When the (0001) surface of ilmenite-type MgGeO3 (space group R-3) (13.9 Å film) is calculated with LDA, the E_vac − E_CBM is 2.7 eV.
When a (001)-oriented surface of rock-salt tin telluride (9.4 Å film) is calculated with PBE, the E_vac − E_CBM is 3.8 eV. In experiments on SnTe (cubic, Fm-3m), the electron affinity is 4.5 eV (298 K).
When a 2D sheet of rhombohedral MgGeBr₆ (space group No. 146) (2 layers) is calculated with r2SCAN, the E_vac − E_CBM is 5.6 eV.
When the (010) surface of BiSbSTe2 (space group C2/m) (4.2 Å film) is calculated with PBE, the E_vac − E_CBM is 3.7 eV.
We ran HSE06@PBE on a (112̄0)-oriented surface of rhombohedral calcium nitride chloride (space group No. 166) (5.4 Å film) and found that its E_vac − E_CBM is 1.9 eV.
When a (110)-oriented surface of chalcopyrite magnesium silicon phosphide (4.1 Å film) is calculated with HSE06@PBE, the E_vac − E_CBM is 4.0 eV.
We ran PBE0@PBE on a (001)-oriented surface of cubic sodium hexafluorophosphate (space group No. 225) (3.9 Å film) and found that its E_vac − E_CBM is 1.3 eV.
When In at the Sn position in a sheet of ZnSnS₂ (11.1% In) is calculated with PBE+D3(BJ) (remark: doubtful), the E_vac − E_CBM is 5.3 eV.